Formula, Case, Functional, Remark, Result
bare (100) face of TiN, "reaction C4H10O3P* + H2O → BuPO3H2 + OH* at a full inhibitor layer of butylphosphonic acid (bound by BuPO3H2 → PC4H10O3* + ½ H2; 5.6 per nm²), 1.78 nm² cell", RPBE//r2SCAN+rVV10, r2SCAN+rVV10 missed its lab check on layers' densities and losses; a higher saddle may lie on the way; its electronic state is in doubt, activation barrier (from the adsorbed state) 2.29 eV
non-crystalline HfO2 with 6.7 surface OH groups per square nanometer, "reaction C7H18NO3Si* + H* → C7H19NO3Si at a full inhibitor layer of (3-aminopropyl)triethoxysilane (bound by APTES + H* → SiC7H18NO2* + C2H6O; 1.7 per nm²), 1.19 nm² cell", r2SCAN+rVV10, this method missed its lab check on layers' densities and losses; one patch of a glass that a learned potential made; the reference surface relaxed to a lower form, activation barrier 1.31 eV; reaction energy (to the adsorbed products) 1.18 eV; reaction energy (to the separated products) 4.07 eV; desorption energy of the gaseous product 2.90 eV